Calculated properties

Formula, Symmetry, System, Method, O vacancy migration barrier for 3D diffusion (machine-learning potential) [eV]
HfTeO5, C2/c, "ion: O, by: vacancy, directions: 3", a learned potential (on structures that it relaxed and DFT didn't), 2.38
gadolinium tungsten oxide (Gd₆WO₁₂), No. 148, "ion: O, by: vacancy, directions: 3", a learned potential (on structures that it relaxed and DFT didn't), 0.98
TmCrO4, I41/amd, "ion: O, by: vacancy, directions: 3", a learned potential (on structures that it relaxed and DFT didn't), 0.62
gallium aluminum oxide (Ga₂Al₄O₉), No. 165, "ion: O, by: vacancy, directions: 3", a learned potential (on structures that it relaxed and DFT didn't), 1.83